DFT results

Task: estimate the MACE-MPA-0 (machine-learned potential) result for ZrTi2CuGa2 in I4/mmm.
Answer: shear modulus (Hill average) 50.20 GPa, Young's modulus (Hill average) 131.5 GPa, elastic constant C11 164.9 GPa, elastic constant C12 76.03 GPa, elastic constant C13 97.93 GPa and elastic constant C33 163.7 GPa

Q: What does PET-OMat-S (machine-learned potential) give for HfAuGa in F-43m, cubic?
A: The shear modulus (Hill average) is 49.35 GPa, the Young's modulus (Hill average) is 130.6 GPa, the elastic constant C11 is 169.9 GPa, the elastic constant C12 is 100.3 GPa, the elastic constant C44 is 62.36 GPa and the Poisson's ratio (Hill average) is 0.324.

Q: What does MACE-MPA-0 (machine-learned potential) give for HfCo2B2 in I4/mmm?
A: The shear modulus (Hill average) is 157.6 GPa, the Young's modulus (Hill average) is 391.7 GPa, the elastic constant C11 is 436.3 GPa, the elastic constant C12 is 180.8 GPa, the elastic constant C13 is 177.2 GPa and the elastic constant C33 is 356.1 GPa.

Task: estimate the MACE-MPA-0 (machine-learned potential) result for K2TlAsCl6 in R3, rhombohedral.
Answer: shear modulus (Hill average) 5.40 GPa, Young's modulus (Hill average) 14.16 GPa, elastic constant C11 22.06 GPa, elastic constant C12 11.26 GPa, elastic constant C13 8.77 GPa and elastic constant C33 14.48 GPa